HfInS₂ (R-3m)
functional: PET-OMat-S (machine-learned potential)
compression modulus: 39 GPa

Tl₂Se (P-3m1)
functional: MACE-MPA-0 (machine-learned potential)
compression modulus: 13 GPa

RhNiCu3Al5 (P4mm)
functional: MACE-MPA-0 (machine-learned potential)
compression modulus: 145 GPa

Ga₆AlAsSb₆ (Imm2)
functional: PET-OMAD-S (machine-learned potential)
compression modulus: 50 GPa

Sr₂LuInTe₄ (P2/m)
functional: PET-OMat-S (machine-learned potential)
compression modulus: 32 GPa

HfZr₂S₃Se₃ (R3)
functional: PET-MAD-S 1.6+D3(BJ) (machine-learned potential)
compression modulus: 36 GPa

Mo₂SnC (R3m)
functional: PET-OMAD-S (machine-learned potential)
compression modulus: 169 GPa

MgAlInS₂Te₂ (C2)
functional: PET-MAD-S 1.6 (machine-learned potential)
compression modulus: 33 GPa